Within LDA, wurtzite GaN co-doped with Ca (8.33% of cation sites) and Ta (4.17% of cation sites) (zero stress, single Ga$_{42}$Ca$_4$Ta$_2$N$_{48}$ SQS, homogeneous polarization switching via the nonpolar h-BN-like phase) (remark: not checked against measurements) is found to have a switching barrier of 362.8 meV per formula unit, an energy of the reversed state relative to the start, with the dopants left in place of 3.8 meV per formula unit and a spontaneous polarization (half the charge switched along c) of 129.1 μC/cm².

Within r2SCAN+rVV10, the reaction Al-O + H2O → Al-OH + H-O of one molecule with one Al-O bond in glassy MgAl$_2$O$_4$ (at one 1.84 Å bond between the attacked Al (bonded to 5 O) and the leaving O (bonded to 2 Al and 1 Mg, at 94° and 141° to the bond), selected for its low transition state) (remark: barely checked against measurements; a learned potential made the glass; other bonds change too; probably about 0.2 eV too low, to judge by coupled cluster on molecules; the search is unsure in glasses with a metal; leaves out any barrier to the bond's final parting) is found to have a transition-state energy (relative to the free gas and the empty glass) of -0.17 eV.

polar Pca2₁ ZrO$_2$ containing In on 12.5% of cation sites together with compensating O-site vacancies on 3.12% of O sites (0 GPa, Zr$_{28}$In$_4$O$_{62}$ quasirandom supercell, single configuration) was studied in HSE06 (remark: not checked against measurements), where its mean optical permittivity equals 4.57.

Within r2SCAN-D4/SMD//B3LYP-D4, Si-H oxidation of SiHF$_2$-H by HO$_2$⁻(aq) (microsolvated by 3 additional H2O, c(etchant) = 1 mol/L, oxidation in multiple steps) (remark: this method missed its lab check; no saddle was found, so a constrained structure stands in for it) is found to have a Gibbs energy of the first transition state relative to the separated reactants (Si-O forms and H transfer, 25 °C) of 20.1 kJ/mol.

Within HSE06, a Hf vacancy defect in m-HfO$_2$ (spin state with total moment 1 μB for defect charge -1 and 0 μB for defect charge -2, metastable form of the defect at charge -2) (remark: one charge is never the lowest (negative U); one vibration describes it poorly; such barriers missed their lab check, and real ones can be far lower) is found to have a classical capture barrier from the configuration-coordinate curves (electron capture at charge -1) of 0.56 eV and a Marcus capture barrier (electron capture at charge -1) of 0.29 eV.

zinc-blende Al$_{0.83}$Sc$_{0.17}$N with charge-compensating vacancies on 2.08% of the cation sublattice and 2.08% of the N sublattice (0 GPa, Al$_{39}$Sc$_8$N$_{47}$ quasirandom supercell, single configuration) was studied in LDA (remark: the same calculation in HSE06 missed its lab check), where its calculated band gap (counting any defect levels) equals 0.61 eV.

Within HSE06-D3(BJ)//r2SCAN+rVV10 with a CCSD(T) cluster correction, the etch step (*N)2(*NH)SiH + H2O(g) → (*N)2SiH(OH)···*NH2 (H2O adding across the Si-N back bond (to *NH)) on β-Si3N4(0001) with 6.0 NH2 and 6.0 NH per nm² (1.50 nm² cell) (remark: r2SCAN+rVV10 missed its lab check on barriers) is found to have an activation barrier (from the adsorbed state) of 1.77 eV, a transition-state energy (relative to the separated reactants) of 1.36 eV and a reverse barrier of 0.83 eV.

Within rev-vdW-DF2, the reaction Mo(N(CH3)2)4* → Mo(CH3NCH2)(N(CH3)2)3* + H* on Si-terminated tetragonal MoSi2(112) precovered with 15.7 Si per nm² (cell cross-section 1.65 nm^2) (remark: this method missed its lab check on clean surfaces' barriers; the barrier may be too high, as the path starts above the reactants' lowest state; the layer rearranges into a lower form than its reference; the search may have missed a lower arrangement of the layer; the layer is metastable; the clean surface's value is doubtful; it binds differently on the clean surface) is found to have an energy of the transition state less that on the clean surface, both relative to the gas of -1.11 eV.

Within r2SCAN on r2SCAN+rVV10 geometries, one H2 molecule in organosilicate glass (SiCOH) with CH3/Si = 1/3 (Si$_{30}$C$_{10}$O$_{55}$H$_{30}$ model) (diffusion bottleneck in a single cell, Si11O11 ring, centred 1.76 Å from the closest atom of the pristine glass, closest contact H···H at 2.01 Å) (remark: not checked against measurements; the glass is a bond-switching model) is found to have a barrier to permeation (highest point of the easiest path through the glass, relative to the free gas) of 0.40 eV and a barrier to diffusion (highest point of the easiest path through the glass, relative to the lowest site) of 0.43 eV.

Within RPBE on rescaled r2SCAN geometries, a free-standing 0.63 nm thick (100) film of Mo (Im-3m) (4 atomic layers, with 10.1 Cl atoms/nm² adsorbed in an ordered layer on the top face, 300 K, current along [011]) (remark: not checked against measurements; the adsorbed atoms are so close that they probably repel and overlap; for the clean film: functionals differ widely on its moments) is found to have a ratio to the clean film's ballistic conductance (along the same crystal direction) of 0.549.

Within HSE06 on r2SCAN geometries, an O atom (of a hydroxyl; neighbours In at 2.12 Å (which has 6 O), In at 2.27 Å (4 O), In at 2.48 Å (6 O); H at 0.987 Å; 0.99 Å from the defect) at interstitial H (charge -1; as a hydroxyl; nearest metals In at 2.3 Å, Zn at 2.4 Å, In at 2.5 Å, Zn at 2.5 Å and In at 2.7 Å) in amorphous indium gallium zinc oxide with an atomic ratio of In:Ga:Zn = 4:1:1 (remark: such values missed their lab check; a learned potential made the glass; it may ionize in a larger cell; metals trap two of the electrons, and in HSE06 such forms are almost never as stable as charge +1; the sign means little, as η is near 1) is found to have a quadrupole coupling C_Q of ¹⁷O of 4.40 MHz and a field-gradient asymmetry η of 0.96.

gaseous MoClBr3⁻ (quartet, anion of: tribromochloromolybdenum) was studied in ωB97M-V//ωB97X-D3(BJ) (remark: the doublet is spin-contaminated, so the true gap may differ much), where its electronic energy of the doublet relative to the quartet equals 0.43 eV.